Simulation summary

At the r2SCAN+rVV10 level, the reaction [C6H5N]H* + Ru(EtCp)(NC4H4) → [C6H5N]Ru(NC4H4)* + EtCpH (Ru(EtCp)(NC4H4) = (ethylcyclopentadienyl)(pyrrolyl)ruthenium) at a full inhibitor layer of aniline (bound by aniline → C6H6N* + ½ H2; 1.9 per nm²) on bare Ru(0001) (1.57 nm² cell) (remark: not checked against measurements; a higher saddle may lie on the way; other bonds change too) shows a transition-state energy (relative to the separated reactants) of 0.16 eV and an activation barrier (from the adsorbed state) of 1.94 eV.